DFT results

formula  case  method  remark  initial-state Zn 1s core-level binding energy shift relative to the Zn average in the defect-free film [eV]  Zn 1s binding energy shift in the initial-state approximation, relative to the same atom without the defect [eV]
amorphous InGaZnO<sub>4</sub> with a low mass density of 5.24 g cm⁻³  Zn atom (bonded to 4 O; 2.06 Å from the defect) at an O vacancy (charge 0; the missing O was bonded to 1 Ga and 2 Zn; nearest metals Ga at 1.6 Å, Zn at 1.7 Å, Zn at 2.1 Å, Zn at 2.9 Å and Ga at 3.0 Å)  r2SCAN  not checked against measurements; a learned potential made the glass; includes a lasting rearrangement of the glass; with the core hole its sign may differ  0.00  0.09